ScRuNiIn (space group F-43m) was studied in DFT (r2SCAN), where its frequency of the lowest Γ-point optical mode (negative values denote imaginary frequencies) equals 169.1 cm⁻¹, its electron-phonon coupling constant λ equals 0.107 and its electron mean free path at room temperature equals 20.75 nm.
RbC2N2Br (space group No. 12) (ε_biax = -1.5% in the (001) plane) was studied in DFT (PBEsol), where its frequency of the lowest Γ-point optical mode (negative values denote imaginary frequencies) equals -93.97 cm⁻¹, its one-third of the trace of the high-frequency dielectric tensor equals 2.296 and its directionally averaged long-wavelength refractive index equals 1.515.
CdZnSnO4 (space group No. 74) was studied in DFT (r2SCAN), where its frequency of the lowest Γ-point optical mode (negative values denote imaginary frequencies) equals 55.32 cm⁻¹, its lattice thermal conductivity (κ_xx + κ_yy + κ_zz)/3 at room temperature equals 8.152 W/m-K and its κ_l,avg (300 K, no isotope scattering) equals 8.309 W/m-K.
Within hybrid DFT (HSE06), PbSnTe2 (space group No. 160) is found to have a frequency of the lowest Γ-point optical mode (negative values denote imaginary frequencies) of 41.64 cm⁻¹.